DFT results

NbAgCs₂S₄ (space group Fddd, no. 70)
functional: r2SCAN+rVV10
main component Vzz of the EFG tensor at Cs: 2.20 ×10²¹ V/m²
ηQ(Cs): 0.24
modulus of the cesium nuclear quadrupole coupling e²Qq/h: 0.182 MHz
highest ν_NQR(Cs): 0.039 MHz
main component Vzz of the EFG tensor at Ag: -5.00 ×10²¹ V/m²
ηQ(Ag): 0.19

Zn₅Sc₆Ge (space group Cmmm, no. 65)
functional: r2SCAN
main component Vzz of the EFG tensor at Ge: 1.46 ×10²¹ V/m²
ηQ(Ge): 0.62
modulus of the germanium nuclear quadrupole coupling e²Qq/h: 6.91 MHz
highest ν_NQR(Ge): 1.12 MHz

tetragonal silver thiogallate
functional: r2SCAN
main component Vzz of the EFG tensor at S: -8.23 ×10²¹ V/m²
ηQ(S): 0.87
modulus of the sulfur nuclear quadrupole coupling e²Qq/h: 13.8 MHz
highest ν_NQR(S): 7.73 MHz

ZrTeSeS (space group P2₁/m, no. 11)
functional: r2SCAN+rVV10
main component Vzz of the EFG tensor at Zr: 2.90 ×10²¹ V/m²
ηQ(Zr): 0.68
modulus of the zirconium nuclear quadrupole coupling e²Qq/h: 12.3 MHz
highest ν_NQR(Zr): 3.44 MHz
main component Vzz of the EFG tensor at Te: 80.0 ×10²¹ V/m²
ηQ(Te): 0.03